With PBEsol on r2SCAN+rVV10 geometries, we obtain for the Mo(110)/w-ZnO(0001)/Mo(110) capacitor in short circuit (8 cation planes, bcc Mo adopting the film's in-plane lattice, monodomain film) (remark: the same calculation in HSE06 missed its lab check; an interface reacted; carriers spilled into the film in r2SCAN+rVV10, so barriers and fields reflect a pinned band edge, not the interface) an n-type Schottky barrier with polarisation pointing away from the interface of -0.78 eV, a Schottky barrier for electrons ΦBn (P toward the contact) of -0.74 eV, a depth of the valence-band maximum below the electrode Fermi level (P away from the interface) of 1.49 eV and a p-type Schottky barrier with polarisation pointing towards the interface of 1.45 eV. Calculations on Ni on the Zr site in monoclinic ZrO2 (charge -2, spin 1, about C1 symmetry, nucleus: O with 2 Zr at 2.00 to 2.03 Å and 1 Ni at 2.04 Å, 2.04 Å from the atom with the most spin) with PBEsol on HSE06 geometries yield a ¹⁷O isotropic hyperfine coupling constant of -20.4 MHz, a ¹⁷O dipolar hyperfine coupling T (A∥ = a_iso + 2T) of -7.79 MHz, a quadrupolar coupling constant χ of oxygen-17 of -1.56 MHz and a net spin within the atom's Voronoi cell of 0.089 electrons.